Simulation summary

DFT (r2SCAN) predicts that a neutral platinum-site vacancy in PtAu3Ag4 (space group #2) (pure-element reservoirs, 32-atom supercell) has an energy of formation of 1.12 eV. optB86b-vdW gives Bi substituting for Sn in a sheet of TiNiSnS3 (1 in 6) a density of states N(E) averaged over approximately E_F ± 0.4 eV of 0.427 states/eV per atom.